Calculated properties

Cd1 Ga4 Sb4 Se1 (space group Cm, #8), temperature: 300 / Boltzmann equation in r2SCAN / mean lattice thermal conductivity in r2SCAN at 300 K 9.27 W/(m K) / lattice thermal conductivity in its worst direction at 300 K by the Boltzmann equation in r2SCAN 8.16 W/(m K) / ratio of the best direction's lattice thermal conductivity to the worst's at 300 K by the Boltzmann equation in r2SCAN 1.32 / mean width of the phonons, as a share of their frequency, at 300 K by the Boltzmann equation in r2SCAN 0.80 % / share of the lattice thermal conductivity that is tunnelling between modes at 300 K by the Boltzmann equation in r2SCAN 1.00 %
Hf3 O8 Sn1 (space group P-1, #2), temperature: 300 / Boltzmann equation in r2SCAN / mean lattice thermal conductivity in r2SCAN at 300 K 5.92 W/(m K) / lattice thermal conductivity in its worst direction at 300 K by the Boltzmann equation in r2SCAN 4.90 W/(m K) / ratio of the best direction's lattice thermal conductivity to the worst's at 300 K by the Boltzmann equation in r2SCAN 1.40 / mean width of the phonons, as a share of their frequency, at 300 K by the Boltzmann equation in r2SCAN 1.81 % / share of the lattice thermal conductivity that is tunnelling between modes at 300 K by the Boltzmann equation in r2SCAN 9.20 %
N2 W1 Y1 (space group P-1, #2), temperature: 300 / Boltzmann equation in r2SCAN / mean lattice thermal conductivity in r2SCAN at 300 K 13.68 W/(m K) / lattice thermal conductivity in its worst direction at 300 K by the Boltzmann equation in r2SCAN 11.61 W/(m K) / ratio of the best direction's lattice thermal conductivity to the worst's at 300 K by the Boltzmann equation in r2SCAN 1.40 / mean width of the phonons, as a share of their frequency, at 300 K by the Boltzmann equation in r2SCAN 0.67 % / share of the lattice thermal conductivity that is tunnelling between modes at 300 K by the Boltzmann equation in r2SCAN 1.22 %
YScSiO5 (space group C2/c), temperature: 300 / Boltzmann equation in r2SCAN / mean lattice thermal conductivity in r2SCAN at 300 K 4.33 W/(m K) / lattice thermal conductivity in its worst direction at 300 K by the Boltzmann equation in r2SCAN 4.14 W/(m K) / ratio of the best direction's lattice thermal conductivity to the worst's at 300 K by the Boltzmann equation in r2SCAN 1.08 / mean width of the phonons, as a share of their frequency, in r2SCAN at 300 K 1.9 % / share of the lattice thermal conductivity that is tunnelling between modes at 300 K by the Boltzmann equation in r2SCAN 12.77 %
Be1 S4 Zn3 (space group I-42m, #121), temperature: 300 / Boltzmann equation in r2SCAN / mean lattice thermal conductivity in r2SCAN at 300 K 18.89 W/(m K) / lattice thermal conductivity in its worst direction at 300 K by the Boltzmann equation in r2SCAN 18.49 W/(m K) / ratio of the best direction's lattice thermal conductivity to the worst's at 300 K by the Boltzmann equation in r2SCAN 1.06 / mean width of the phonons, as a share of their frequency, at 300 K by the Boltzmann equation in r2SCAN 0.74 % / share of the lattice thermal conductivity that is tunnelling between modes at 300 K by the Boltzmann equation in r2SCAN 0.55 %
Ag1 Al1 S4 Zn2 (space group I-4, #82), temperature: 300 / Boltzmann equation in r2SCAN / mean lattice thermal conductivity in r2SCAN at 300 K 3.8 W/(m K) / lattice thermal conductivity in its worst direction at 300 K by the Boltzmann equation in r2SCAN 3.30 W/(m K) / ratio of the best direction's lattice thermal conductivity to the worst's at 300 K by the Boltzmann equation in r2SCAN 1.24 / mean width of the phonons, as a share of their frequency, at 300 K by the Boltzmann equation in r2SCAN 2.22 % / share of the lattice thermal conductivity that is tunnelling between modes at 300 K by the Boltzmann equation in r2SCAN 2.65 %
In2 O4 Zn1 (space group P4122, #91), temperature: 300 / Boltzmann equation in r2SCAN / mean lattice thermal conductivity in r2SCAN at 300 K 9.76 W/(m K) / lattice thermal conductivity in its worst direction at 300 K by the Boltzmann equation in r2SCAN 9.41 W/(m K) / ratio of the best direction's lattice thermal conductivity to the worst's at 300 K by the Boltzmann equation in r2SCAN 1.11 / mean width of the phonons, as a share of their frequency, at 300 K by the Boltzmann equation in r2SCAN 2.35 % / share of the lattice thermal conductivity that is tunnelling between modes at 300 K by the Boltzmann equation in r2SCAN 5.04 %
BaBS3 (space group P21/c), temperature: 300 / Boltzmann equation in r2SCAN / mean lattice thermal conductivity in r2SCAN at 300 K 0.79 W/(m K) / lattice thermal conductivity in its worst direction at 300 K by the Boltzmann equation in r2SCAN 0.60 W/(m K) / ratio of the best direction's lattice thermal conductivity to the worst's at 300 K by the Boltzmann equation in r2SCAN 1.81 / mean width of the phonons, as a share of their frequency, at 300 K by the Boltzmann equation in r2SCAN 3.70 % / share of the lattice thermal conductivity that is tunnelling between modes at 300 K by the Boltzmann equation in r2SCAN 19.00 %